Crystal & Space group & Functional & ΔHf [eV per atom] \\
\hline
tetragonal TlInAl₂Po₄ & I422 & vdW-DF-cx & -0.25 \\